Q: What does DFT-PBEsol give for Chevrel-phase NpMo6Se8 (R-3) (+1.5% biaxial strain in the (0001) plane, other dimensions held)?
A: The mean distance to the nearest neighbour is 2.553 Å, the shortest distance from Se to its first shell of neighbours is 2.510 Å and the longest distance from Se to its first shell of neighbours is 3.050 Å.

Q: What does DFT-r2SCAN give for wurtz-stannite AgCd₂GaS₄ (uniaxial strain ε = -3.6% along [001])?
A: The hole mass (harmonic mean over directions) is 0.546 m_e, the energy relative to the unstrained cell is 7.084 meV/atom and the uniaxial stress, positive in tension is -2.497 GPa.

Task: estimate the rVV10 result for C₁₂H₄F₄Cl₂Se₂ (P1̄).
Answer: volume 13 Å³/atom

Task: estimate the HSE06@PBE result for Ba1 O6 Sr1 Zr2 (Amm2) (-1% isotropic strain within the (100) plane).
Answer: computed smallest direct gap 5.421 eV